{"formula": "AgAsO3", "sg": "C2/m", "xc": "HISS", "remark": "doubtful", "m_h* (harmonic average over directions) [mₑ]": 1.091}
{"formula": "Ba3As6N8O6", "sg": "P-3", "xc": "DFT (r2SCAN)", "m_h* (harmonic average over directions) [mₑ]": 2.137, "maximum zone-centre vibrational frequency of the computational cell [cm⁻¹]": 964.5}
{"formula": "Mg2Al2Se3Te2", "sg": "P-3m1", "xc": "LDA+U", "m_h* (harmonic average over directions) [mₑ]": 0.549}
{"formula": "TlTeO3F", "sg": "P21/m", "xc": "DFT (r2SCAN)", "m_h* (harmonic average over directions) [mₑ]": 1.287, "maximum zone-centre vibrational frequency of the computational cell [cm⁻¹]": 789.8}
{"formula": "RbCdClBr2", "sg": "P21/m", "xc": "DFT (r2SCAN)", "remark": "doubtful", "m_h* (harmonic average over directions) [mₑ]": 3.372}
{"formula": "KCaClBr2", "sg": "Cmcm", "xc": "DFT (r2SCAN)", "m_h* (harmonic average over directions) [mₑ]": 1.400}
{"formula": "KCd2AlS4 (potassium cadmium aluminum sulfide)", "sg": "I-42m", "xc": "r²SCAN+rVV10+SOC", "m_h* (harmonic average over directions) [mₑ]": 0.558}
{"formula": "Pb2Cd2SeTe3", "sg": "Pm", "xc": "DFT-PBEsol", "m_h* (harmonic average over directions) [mₑ]": 0.659, "Voigt–Reuss–Hill shear modulus [GPa]": 12.34, "aggregate Young's modulus Y (VRH) [GPa]": 33.13, "Poisson's ratio (Voigt–Reuss–Hill average)": 0.342, "isotropic aggregate V_P [km s⁻¹]": 2.744, "transverse elastic wave velocity in the polycrystal [km s⁻¹]": 1.344}
{"formula": "Sr2AuP (strontium gold phosphide)", "sg": "R-3m", "xc": "DFT-PBEsol", "m_h* (harmonic average over directions) [mₑ]": 0.611, "Voigt–Reuss–Hill shear modulus [GPa]": 18.85, "aggregate Young's modulus Y (VRH) [GPa]": 47.95, "second-order elastic constant C11 [GPa]": 69.15, "second-order elastic constant C12 [GPa]": 21.78}
{"formula": "ZnAl2SnAs4", "sg": "I-42m", "xc": "DFT-PBEsol", "m_h* (harmonic average over directions) [mₑ]": 0.127, "Voigt–Reuss–Hill shear modulus [GPa]": 35.80, "aggregate Young's modulus Y (VRH) [GPa]": 91.06, "second-order elastic constant C11 [GPa]": 98.90, "second-order elastic constant C12 [GPa]": 51.40}
{"formula": "Ra2ZnTeO6", "sg": "Fm-3m", "xc": "DFT (LDA)", "remark": "doubtful", "m_h* (harmonic average over directions) [mₑ]": 1.652}
{"formula": "Cd3BiBr2Cl", "sg": "Pm", "xc": "TASK", "m_h* (harmonic average over directions) [mₑ]": 0.192}